Computed values

According to r²SCAN, the (100) facet of Bi7CuNi8Y8 (F-43m) (no spin) has an E_surf of 1.11 J/m².
According to r2SCAN+rVV10, the (103) facet of Y2BaO2 (I4/mmm) has an E_surf of 0.72 J/m².
At the r2SCAN+rVV10 level, the (114) facet of TlBC4N4 (I41/a) shows an E_surf of 0.24 J/m².
At the r²SCAN level, the (311) facet of Rh2HgS4 (Fd-3m) (remark: may be polar) shows an E_surf of 0.93 J/m².